Computed values

## TiN(111), with a full layer of O in the places of the next N, and H on one O in three, carrying the product of O-H* + RuCp2 → O-Ru(C5H5)* + CpH, reaction Ru(C5H5)* + H2 → RuH* + CpH, 0.93 nm² surface unit cell, gas-phase pressure of 10 Pa
transition-state theory on optB88-vdW//r²SCAN+rVV10 results
remark: not checked against measurements; a higher saddle may lie on the way; an unconfirmed saddle; its electronic state is in doubt; the saddle covers only an earlier part of the step; with estimated vibrations
E$_a$(from adsorbed state, 250 °C) in the Arrhenius rate law: 1.95 eV
log10 of the rate constant from the adsorbed state in s⁻¹ at 250 °C: -7.1
log10 of the reactive sticking probability at 250 °C: -26.6

## hydrogenated amorphous silicon carbide (SiC:H) with 42% H (modelled as Si40C44H60), one He atom, at one cell's bottleneck, in a ring of 9 Si and 9 C atoms, centred 1.66 Å from the nearest atom of the undisturbed glass, closest contact He to H 1.94 Å
PBE0-D3(BJ) on r²SCAN+rVV10 geometries results
remark: not checked against measurements; the glass is a bond-switching model
permeation barrier (highest point on the lowest-barrier path through the glass, relative to the free gas): 0.51 eV
migration barrier from the lowest-energy site to the highest saddle point on the most favorable path through the glass: 0.56 eV

## aqueous cleavage of the Si-Si bond of SiH2(OH)-SiH2BH3⁻ (a cluster model of boron-doped silicon) by water, direct mechanism in pure water, no adduct, 3 extra explicit H2O
ωB97M-V/SMD//B3LYP-D4 results
remark: this method missed its lab check
free energy of the pre-reaction complex with respect to the isolated reactants at 25 °C: 17.5 kJ/mol
Gibbs energy at 25 °C of the activated complex (forming Si···O, breaking Si···Si, transfer of 4 H) minus that of the isolated reactants: 176.7 kJ/mol
free energy of the product complex with respect to the isolated reactants at 25 °C: -92.8 kJ/mol

## CH$_2$CC* → CH$_2$* + C2* on the N-terminated ε-TaN(10-11) surface
r²SCAN+rVV10//rev-vdW-DF2 results
remark: not checked against measurements
reaction energy relative to isolated adsorbed species, without coadsorbate interactions: -0.10 eV

## amorphous indium gallium zinc oxide with an atomic ratio of In:Ga:Zn = 3:1:2, O atom (bonded to 2 Ga and 1 Zn; 3.09 Å from the defect) at interstitial H (charge -1; as a hydroxyl; nearest metals In at 2.7 Å, In at 2.8 Å, In at 2.8 Å, Ga at 2.9 Å and Zn at 3.3 Å)
DFT-r2SCAN results
remark: not checked against measurements; a learned potential made the glass; it may ionize in a larger cell; metals trap two of the electrons, and in HSE06 such forms are almost never as stable as charge +1; without the cell's charged background, about 0.2 eV higher per unit of positive charge; with the core hole its sign may differ
O 1s XPS binding energy shift (initial-state approximation) referenced to the mean of all O sites in the defect-free film: -0.02 eV
defect-induced initial-state shift in the O 1s binding energy of the same atom: -0.14 eV

## gas-phase ion-pair formation e⁻ + iPr → C3H6⁺ + H⁻ + e⁻, parent molecule: isopropyl radical
PBE0-D3(BJ)//ωB97X-D3(BJ) results
remark: not checked against measurements
thermodynamic threshold (T = 0 K): 10.45 eV

## hexagonal La$_2$O$_3$ [P-3m1], complex formed by N on the O site and an O vacancy (NO–VO), charge -1, on the O site with 6 La at 2.73 Å and the O site with 4 La at 2.37 to 2.45 Å, atom: O with 6 La at 2.65 to 2.83 Å and 1 N at 3.25 Å, 3.3 Å from the defect
DFT-r2SCAN results
remark: leaves out electrons in basins with no nucleus
ground-state Bader charge of O: -1.44 e
defect-induced change in the Bader charge on oxygen: 0.00 e

## clean m-HfO$_2$(-111), F atom (in F5Mo; bonded to Mo, and to 2 Hf of the surface) of the adsorbed product of the step MoF6 → MoF5* + F*, surface coverage 0.76 nm⁻²
r²SCAN ΔSCF on r²SCAN+rVV10 geometries results
remark: not checked against measurements; the product may have lower forms
F 1s core-electron binding energy shift (ΔCEBE) relative to F bound to Mo in an isolated MoF$_6$ molecule: -2.94 eV
initial-state term of ΔE$_B$(F 1s) relative to F attached to Mo in MoF$_6$ gas: -1.81 eV
final-state contribution to the F 1s core-level shift relative to F bonded to Mo in gas-phase MoF$_6$: -1.13 eV

## a 3-atom Zn cluster on monolayer WSe2, lowest form found, unreacted with the surface
DFT-PBEsol results
remark: the same calculation in r2SCAN+rVV10 missed its lab check
cluster binding energy per atom vs. separated adatoms on the surface (positive = bound): 0.28 eV
adatom detachment energy (one atom, final state an isolated adatom): 0.59 eV
formation energy per atom relative to the bulk metal: 1.16 eV
average energy per atom needed to remove all atoms of the cluster from the surface to vacuum as free atoms: 0.42 eV

## Si(100)-p(2×2) (clean, buckled dimers), O atom (bonded to H and C, and to Si of the surface) of intact adsorbed EtOH, surface coverage 0.85 nm⁻²
r²SCAN ΔSCF on r²SCAN+rVV10 geometries results
remark: not checked against measurements
core-level O 1s binding-energy shift (relative to O bonded to H and C in gaseous EtOH): 1.12 eV
initial-state part of the O 1s shift (relative to O bonded to H and C in gaseous EtOH): 3.95 eV
final-state (screening) part of the O 1s shift (relative to O bonded to H and C in gaseous EtOH): -2.83 eV

## CHF$_3$ on α-cristobalite SiO$_2$(101) with 4.9 Si-CH$_3$/nm², coverage 0.61 × 10¹⁴ cm⁻², molecular state
ωB97M-V//r²SCAN+rVV10 results
remark: not checked against measurements
E$_{ads}$ (negative for stable adsorption): -0.28 eV

## splitting of chemisorbed AlH$_2$F into adsorbed AlH$_2$ and a fluorine adatom on Al-terminated Al$_3$Ti(110)
RPBE//rev-vdW-DF2 results
transition-state energy relative to the adsorbed reactant: 0.53 eV
E$_{TS}$ relative to the gas-phase reactant: -0.86 eV